Computed values

A neutral vanadium-on-Rh antisite defect in PtRhV2 (space group No. 65) (cell size N_atoms = 32) was studied in r2SCAN, where its DOS near EF (about ±0.4 eV) equals 0.895 states/eV per atom.

Mg substituting for Zn in SrCa2Zn2 (space group P4/mbm) (1 in 12) was studied in PBEsol, where its DOS near EF (about ±0.4 eV) equals 0.815 states/eV per atom.

Within PBEsol, NbFeF6 (space group No. 225) is found to have a DOS near EF (about ±0.4 eV) of 0.566 states/eV per atom, a spin polarization near EF of -98.69 % and a largest single-site spin moment (m_max) of 3.456 μ_B.

O at the C position (OC) in AuTi3C (space group No. 221) (1/8 substitution) was studied in r2SCAN+rVV10, where its DOS near EF (about ±0.4 eV) equals 0.637 states/eV per atom.

Within r2SCAN, Ga at the In position (GaIn) (6-fold site) in Sn3In7 (space group No. 186) (1/28 substitution) is found to have a DOS near EF (about ±0.4 eV) of 0.471 states/eV per atom.

Within PBEsol, InPd3Sr2Ge4 (space group No. 115) is found to have a DOS near EF (about ±0.4 eV) of 0.423 states/eV per atom.

Within HSE06, alpha-Ta5Si3 is found to have a DOS near EF (about ±0.4 eV) of 0.305 states/eV per atom.

Within HSE06, Ir at the Pt position (IrPt) (next to 8 Pt and 4 Zn) in ZnPd2Pt5 (space group No. 139) (1/25 substitution) is found to have a DOS near EF (about ±0.4 eV) of 0.625 states/eV per atom.

A neutral interstitial O atom (O_i) in Ga2ZrHf (space group No. 5) (cell size N_atoms = 32) was studied in r2SCAN, where its DOS near EF (about ±0.4 eV) equals 0.456 states/eV per atom.

Within PBEsol, Pd at the Pt position (PdPt) in AlPtRuMo5 (space group No. 25) (1/4 substitution) is found to have a DOS near EF (about ±0.4 eV) of 0.619 states/eV per atom.

Fe4Mn (space group No. 2) was studied in PBEsol, where its DOS near EF (about ±0.4 eV) equals 1.105 states/eV per atom, its spin polarization near EF equals 38.58 % and its largest single-site spin moment (m_max) equals 2.137 μ_B.

Within BEEF-vdW, MoN (space group P63/mmc) is found to have a DOS near EF (about ±0.4 eV) of 0.444 states/eV per atom.

V3Ag2S6Se (space group No. 189) was studied in HSE06, where its DOS near EF (about ±0.4 eV) equals 0.359 states/eV per atom.

Sr substituting for Ca in Ca2Pd3Zn (space group R-3m) (1 in 8) was studied in LDA, where its DOS near EF (about ±0.4 eV) equals 0.334 states/eV per atom.

Within HSE06, Bi at the P position (BiP) in Nb5B2P (space group No. 69) (1/4 substitution) is found to have a DOS near EF (about ±0.4 eV) of 0.219 states/eV per atom.

Within optPBE-vdW, ScHfZnIn (space group P4mm) is found to have a DOS near EF (about ±0.4 eV) of 0.800 states/eV per atom.

A neutral Cu vacancy defect (VCu) in Cu4PdTa (space group No. 216) (cell size N_atoms = 24) was studied in HSE06, where its DOS near EF (about ±0.4 eV) equals 0.334 states/eV per atom.

Zr4S2Se5Te (space group No. 156) was studied in PBEsol, where its DOS near EF (about ±0.4 eV) equals 0.238 states/eV per atom.

Within r2SCAN, AgPd6Hf (space group No. 123) is found to have a DOS near EF (about ±0.4 eV) of 0.736 states/eV per atom.

Within BEEF-vdW, a neutral Cu vacancy defect (VCu) (site 1 of 2) in GaInCu6 (space group No. 187) (cell size N_atoms = 24) is found to have a DOS near EF (about ±0.4 eV) of 0.321 states/eV per atom.

Within HSE06, a neutral In-on-Mg antisite defect (InMg) in AlInMg (space group No. 107) (cell size N_atoms = 27) is found to have a DOS near EF (about ±0.4 eV) of 0.397 states/eV per atom.

PtPd3Au2 (space group P4/mmm) was studied in PBEsol, where its DOS near EF (about ±0.4 eV) equals 1.120 states/eV per atom.

Within OFR2, cubic Laves phase Co2Nb is found to have a DOS near EF (about ±0.4 eV) of 1.492 states/eV per atom.

Within BEEF-vdW, a neutral Ti vacancy defect (VTi) (next to 2 Cu, 4 Mo and 8 Ti) in Cu2MoTi5 (space group No. 139) (cell size N_atoms = 32) is found to have a DOS near EF (about ±0.4 eV) of 1.344 states/eV per atom.